Calculated properties

Within MS-B86bl, rhombohedral SrSnSe₂ (R-3m, no. 166) is found to have a ΔHf of -1.17 eV/atom.

Within PET-OMAD-S+D3(BJ) (machine-learned potential), monoclinic Ba₂Ag₂Cd₂S₅ (C2/m, no. 12) is found to have a ΔHf of -1.12 eV/atom.

orthorhombic Zr₂PdSi₂ (Immm, no. 71) was studied in r2SCAN+SOC, where its ΔHf equals -0.98 eV/atom.

Within MACE-MPA-0 (machine-learned potential), monoclinic Ge₆STe₅ (C2/m, no. 12) is found to have a ΔHf of -0.10 eV/atom.

tetragonal VCrNi₈ (P4/m, no. 83) was studied in HSE, where its ΔHf equals 0.21 eV/atom.

Within AM05, Zr3PtRh2Zn3 (P-62m) is found to have a ΔHf of -0.72 eV/atom.

hexagonal Cu₃N (copper(I) nitride) (P6₃22, no. 182) was studied in MACE-MPA-0 (machine-learned potential), where its ΔHf equals 0.35 eV/atom. As measured, Cu3N (Pm-3m) has a formation enthalpy of 75 kJ/mol (298 K).

orthorhombic Ta₃Ga₄ (Immm, no. 71) was studied in HSE, where its ΔHf equals -0.14 eV/atom.

Within GGA-PBEsol, tetragonal Zn₄Cu₂Ga (I4/mmm, no. 139) is found to have a ΔHf of 0.05 eV/atom.

Within DFT-LDA, tetragonal Ru₂CuNi (P4mm, no. 99) (remark: doubtful: it includes the strain energy of another functional's geometry) is found to have a ΔHf of 0.16 eV/atom.

Within HSE, tetragonal Cs₂GeF₂Cl₄ (I4/mmm, no. 139) (remark: doubtful: it includes the strain energy of another functional's geometry) is found to have a ΔHf of -1.96 eV/atom.

Within optB88-vdW, CaBr2Cl2 (P-1) is found to have a ΔHf of -1.68 eV/atom.

tetragonal MgNi₂Al (P4/mmm, no. 123) was studied in MACE-MPA-0 (machine-learned potential), where its ΔHf equals -0.43 eV/atom.

Within GAM, cubic WPtCuZn (F-43m, no. 216) is found to have a ΔHf of 0.26 eV/atom.

rhombohedral CaAl₂As₂ (R-3m, no. 166) was studied in r²SCAN, where its ΔHf equals -0.83 eV/atom.

Within r2SCAN+SOC, orthorhombic Ti₅Ir (Cmmm, no. 65) is found to have a ΔHf of -0.38 eV/atom.